Calculated properties

When the 24 Zn atoms in amorphous InGaZnO4 (defect-free, quenched sample 6) is calculated with r²SCAN (remark: not checked against measurements; a learned potential made the glass), the Zn 1s XPS binding energy shift from the all-Zn average (initial-state approximation, mean of the 14 sites coordinated to 4 O) is 0.10 eV and the Zn 1s XPS binding energy shift from the all-Zn average (initial-state approximation, mean of the 10 sites coordinated to 5 O) is -0.15 eV.